First-principles data

aqueous [Ga(NH3)(H2O)5]³⁺, octahedral, singlet | B3LYP-D4/C-PCM with no outer waters | Ga–N distance to coordinated ammonia 2.003 Å | minimum Ga–O(H2O) bond distance 2.015 Å | greatest gallium–oxygen bond length to an aqua ligand 2.026 Å